First-principles data

Co8 Ge1 (#139), neutral hydrogen interstitial defect, 27-atom cell
functional: r²SCAN
largest host-atom relaxation distance: 0.046 Å

Ba2 La2 O12 W2 Zn1 (#148), neutral tungsten self-interstitial, 38-atom cell
functional: r²SCAN
largest host-atom relaxation distance: 0.295 Å

Ba2 Ga1 In3 Mg4 (#115), neutral boron interstitial defect, 30-atom cell
functional: r²SCAN
largest host-atom relaxation distance: 0.787 Å

C3 Ge1 Si8 (#25), neutral germanium antisite on the carbon site (next to 1 C), 24-atom cell
functional: r²SCAN
largest host-atom relaxation distance: 0.423 Å

Bi3 Cu1 Hf2 (#115), neutral hafnium self-interstitial, 24-atom cell
functional: r²SCAN
largest host-atom relaxation distance: 2.350 Å

SrRh6Ge3Si (P-6m2), neutral C interstitial, 33-atom cell
functional: r²SCAN
largest host-atom relaxation distance: 0.331 Å

Al4 Co1 Pt2 (#166), neutral aluminum self-interstitial, 28-atom cell
functional: r²SCAN
largest host-atom relaxation distance: 0.145 Å

ordered Sn0.2Ge0.8 (#8), neutral vacant germanium site (site 3 of 8), 30-atom cell
functional: r²SCAN
largest host-atom relaxation distance: 2.146 Å

As4 Ni3 Pd1 Sr2 (#115), neutral arsenic self-interstitial, 30-atom cell
functional: r²SCAN
largest host-atom relaxation distance: 1.515 Å

Hg2 In1 Rb1 Te4 (#23), neutral rubidium self-interstitial, 32-atom cell
functional: GGA-PBEsol
largest host-atom relaxation distance: 0.469 Å

As2 Nb5 P4 Ta1 (#8), neutral oxygen interstitial defect, 36-atom cell
functional: r²SCAN
largest host-atom relaxation distance: 0.126 Å

L12 CrPd3, neutral oxygen interstitial defect, 32-atom cell
functional: r²SCAN
largest host-atom relaxation distance: 0.228 Å

Lu1 S3 Y1 (#63), neutral helium interstitial defect, 30-atom cell
functional: r²SCAN
largest host-atom relaxation distance: 0.136 Å

Au1 Mn3 N1 (#221), neutral boron interstitial defect, 35-atom cell
functional: r²SCAN
remark: not the ground state
largest host-atom relaxation distance: 0.165 Å

ordered InSe0.5S0.5 (#156), neutral selenium self-interstitial, 36-atom cell
functional: r²SCAN+D3(BJ)
largest host-atom relaxation distance: 1.086 Å

Cu1 Pt3 Sc2 Si4 (#115), neutral silicon self-interstitial, 40-atom cell
functional: r²SCAN
largest host-atom relaxation distance: 1.818 Å

In2Ga4As5Sb (C2), neutral As interstitial, 24-atom cell
functional: r²SCAN
largest host-atom relaxation distance: 1.129 Å

Ga1 Mg1 Pt5 (#123), neutral boron interstitial defect, 28-atom cell
functional: r²SCAN
largest host-atom relaxation distance: 0.148 Å

S1 Se3 Ta1 W1 (#164), neutral copper interstitial defect, 36-atom cell
functional: r²SCAN+rVV10
largest host-atom relaxation distance: 0.185 Å

As2 Cu1 Y1 (#12), neutral copper self-interstitial, 32-atom cell
functional: r²SCAN
largest host-atom relaxation distance: 0.173 Å

Sr2In2Al (C2/m), neutral H interstitial, 30-atom cell
functional: r²SCAN
largest host-atom relaxation distance: 0.265 Å

Sn3GeSi2N8 (R3m), neutral N vacancy (next to 1 Ge), 28-atom cell
functional: r²SCAN
largest host-atom relaxation distance: 0.103 Å

Ca1 Mn1 O1 S1 (#36), neutral hydrogen interstitial defect, 32-atom cell
functional: HSE
remark: not the ground state
largest host-atom relaxation distance: 0.287 Å

Cs2 Na1 O4 V1 (#11), neutral copper interstitial defect, 32-atom cell
functional: r²SCAN
largest host-atom relaxation distance: 1.131 Å

Mg1 Ni1 Si1 (#129), neutral magnesium self-interstitial, 48-atom cell
functional: r²SCAN
remark: doubtful: a label or description may not fit the structure that was computed
largest host-atom relaxation distance: 2.959 Å

P3 Sc7 (#186), neutral scandium self-interstitial, 40-atom cell
functional: r²SCAN
largest host-atom relaxation distance: 0.688 Å

Au6 Si1 (#123), neutral nitrogen interstitial defect, 28-atom cell
functional: r²SCAN
largest host-atom relaxation distance: 0.532 Å

As2 Cs1 Ru2 (#139), neutral ruthenium self-interstitial, 25-atom cell
functional: r²SCAN
largest host-atom relaxation distance: 0.606 Å

Ag2 P1 Rb1 S2 Se2 (#5), neutral selenium antisite on the sulfur site, 32-atom cell
functional: GGA-PBEsol
largest host-atom relaxation distance: 0.128 Å

O4 Ta1 V1 (#12), neutral fluorine interstitial defect, 36-atom cell
functional: HSE
largest host-atom relaxation distance: 0.636 Å

Ba4 Pd3 (#220), neutral barium self-interstitial, 28-atom cell
functional: r²SCAN
largest host-atom relaxation distance: 3.041 Å

Ag2 Al9 Ca3 (#12), neutral calcium self-interstitial, 28-atom cell
functional: r²SCAN
largest host-atom relaxation distance: 2.936 Å